Calculated properties

the gas-phase reaction SiCl4(NCMe) → SiCl4 + MeCN, NCMe: acetonitrile | PBE0-D3(BJ) (remark: a ligand is only loosely held) | Si-N distance to the leaving ligand in the reactant: 3.934 Å | total Wiberg-Mayer bond order to the leaving ligand: 0.00 | Bader charge on the leaving ligand in the reactant: 0.00 e | electronic dissociation energy to unrelaxed fragments: 13 kJ/mol
gas-phase reaction SiMe3(NHSiMe3) → SiMe3 + NHSiMe3 | PBE0-D3(BJ) | Si-N distance to the leaving ligand in the reactant: 1.733 Å | total Wiberg-Mayer bond order to the leaving ligand: 0.86 | relaxed force constant of the bond that breaks: 394 N/m | Bader charge on the leaving ligand in the reactant: -0.79 e | electronic dissociation energy to unrelaxed fragments: 482 kJ/mol
the gas-phase reaction Si(NHEt)(OMe)3 → Si(OMe)3 + NHEt | PBE0-D3(BJ) | Si-N distance to the leaving ligand in the reactant: 1.695 Å | total Wiberg-Mayer bond order to the leaving ligand: 0.86 | relaxed force constant of the bond that breaks: 455 N/m | Bader charge on the leaving ligand in the reactant: -0.77 e | electronic dissociation energy to unrelaxed fragments: 463 kJ/mol
gas-phase reaction SiH2(NHtBu)2 → SiH2(NHtBu) + NHtBu | PBE0-D3(BJ) | Si-N distance to the leaving ligand in the reactant: 1.719 Å | total Wiberg-Mayer bond order to the leaving ligand: 0.87 | relaxed force constant of the bond that breaks: 406 N/m | Bader charge on the leaving ligand in the reactant: -0.78 e | electronic dissociation energy to unrelaxed fragments: 419 kJ/mol
gas-phase reaction Si(NHiPr)(NMe2)3 → Si(NMe2)3 + NHiPr | PBE0-D3(BJ) | Si-N distance to the leaving ligand in the reactant: 1.715 Å | total Wiberg-Mayer bond order to the leaving ligand: 0.83 | relaxed force constant of the bond that breaks: 411 N/m | Bader charge on the leaving ligand in the reactant: -0.78 e | electronic dissociation energy to unrelaxed fragments: 449 kJ/mol
gas-phase reaction Si(NMe2)(OiPr)3 → Si(OiPr)3 + NMe2 | PBE0-D3(BJ) | Si-N distance to the leaving ligand in the reactant: 1.703 Å | total Wiberg-Mayer bond order to the leaving ligand: 0.83 | relaxed force constant of the bond that breaks: 448 N/m | Bader charge on the leaving ligand in the reactant: -0.78 e | electronic dissociation energy to unrelaxed fragments: 428 kJ/mol
the gas-phase reaction SiF3(NHtBu) → SiF3 + NHtBu | PBE0-D3(BJ) | Si-N distance to the leaving ligand in the reactant: 1.670 Å | total Wiberg-Mayer bond order to the leaving ligand: 0.92 | relaxed force constant of the bond that breaks: 521 N/m | Bader charge on the leaving ligand in the reactant: -0.73 e | electronic dissociation energy to unrelaxed fragments: 475 kJ/mol
gas-phase reaction Si(NH2)3(NMe2) → Si(NH2)3 + NMe2 | PBE0-D3(BJ) | Si-N distance to the leaving ligand in the reactant: 1.720 Å | total Wiberg-Mayer bond order to the leaving ligand: 0.82 | relaxed force constant of the bond that breaks: 413 N/m | Bader charge on the leaving ligand in the reactant: -0.79 e | electronic dissociation energy to unrelaxed fragments: 413 kJ/mol
gas-phase reaction SiF4(NH3) → SiF4 + NH3 | PBE0-D3(BJ) | Si-N distance to the leaving ligand in the reactant: 2.069 Å | total Wiberg-Mayer bond order to the leaving ligand: 0.38 | relaxed force constant of the bond that breaks: 66 N/m | Bader charge on the leaving ligand in the reactant: 0.08 e | electronic dissociation energy to unrelaxed fragments: 136 kJ/mol
the gas-phase reaction SiF3(NEtMe) → SiF3 + NEtMe | PBE0-D3(BJ) | Si-N distance to the leaving ligand in the reactant: 1.672 Å | total Wiberg-Mayer bond order to the leaving ligand: 0.89 | relaxed force constant of the bond that breaks: 524 N/m | Bader charge on the leaving ligand in the reactant: -0.73 e | electronic dissociation energy to unrelaxed fragments: 446 kJ/mol
gas-phase reaction SiMe2(NH2)2 → SiMe2(NH2) + NH2 | PBE0-D3(BJ) | Si-N distance to the leaving ligand in the reactant: 1.721 Å | total Wiberg-Mayer bond order to the leaving ligand: 0.87 | relaxed force constant of the bond that breaks: 386 N/m | Bader charge on the leaving ligand in the reactant: -0.79 e | electronic dissociation energy to unrelaxed fragments: 467 kJ/mol
gas-phase reaction Si(NEtMe)(OMe)3 → Si(OMe)3 + NEtMe | PBE0-D3(BJ) | Si-N distance to the leaving ligand in the reactant: 1.699 Å | total Wiberg-Mayer bond order to the leaving ligand: 0.84 | relaxed force constant of the bond that breaks: 458 N/m | Bader charge on the leaving ligand in the reactant: -0.77 e | electronic dissociation energy to unrelaxed fragments: 433 kJ/mol
gas-phase reaction Si(NMe2)3 → Si(NMe2)2 + NMe2 | PBE0-D3(BJ) | Si-N distance to the leaving ligand in the reactant: 1.728 Å | total Wiberg-Mayer bond order to the leaving ligand: 0.89 | relaxed force constant of the bond that breaks: 370 N/m | Bader charge on the leaving ligand in the reactant: -0.76 e | electronic dissociation energy to unrelaxed fragments: 252 kJ/mol